Computed values

Zn4MoN4 in P-42_1m | DFT-r2SCAN | formation energy: -0.27 eV/atom
NaAgSiF6 in P2_12_12_1 | DFT-r2SCAN | formation energy: -2.90 eV/atom
LiReO4 in P4_2/mnm | DFT-r2SCAN | formation energy: -1.98 eV/atom; vs measured: LiReO4 (phase not stated): formation enthalpy -1060.4 kJ/mol (298.15 K)
Ag2Hg2GeO5 in C2 | r²SCAN+rVV10 | formation energy: -0.78 eV/atom
Au2GeMoO6 in C222_1 | DFT-r2SCAN | formation energy: -1.29 eV/atom
SrCu2O2 in I41/amd | r²SCANh | formation energy: -1.55 eV/atom
HfSiF8 in P4_2/m | r²SCAN+rVV10 | formation energy: -3.69 eV/atom
YGaMoO6 in P2_1/c | r²SCAN+rVV10 | formation energy: -2.64 eV/atom
rock-salt CrTe | DFT-r2SCAN | formation energy: -0.36 eV/atom
K4MnGa3O8(OH)4 in P-4 | DFT-r2SCAN | formation energy: -1.65 eV/atom
Bi2Mn2O7 in Fd-3m | DFT-r2SCAN | formation energy: -1.65 eV/atom
TiMn3RuP4 in Pmc2_1 | r²SCAN+rVV10 | formation energy: -0.71 eV/atom